First-principles data

transition-state theory on r2SCAN+rVV10 (no better than guessing on published processes) gives the initial uptake of tetrakis(dimethylamido)hafnium after the inhibitor acetylacetone (enol) (100 Pa; a layer with a one-molecule gap in each cell wherever it stays) on bare W(110) versus methylated amorphous SiO2 (a model of SiOCH), with 2.8 Si-CH3 and 1.4 OH per nm² (precursor at 10 Pa) (remark: this method missed its lab check on sticking probabilities; first steps on ideal surfaces, not a film's selectivity; one patch of a glass that a learned potential made; the slab may have a lower form; this approach missed its lab check on selectivity; uptake on SiOCH may be too high; uptake on W(110) is rough) a log10 of the relative uptake rate on W(110) versus SiOCH at 150 °C of -3.4, a log10 of the relative uptake rate on W(110) versus SiOCH at 250 °C of -4.8 and a log10 of the relative uptake rate on W(110) versus SiOCH at 350 °C of -5.7.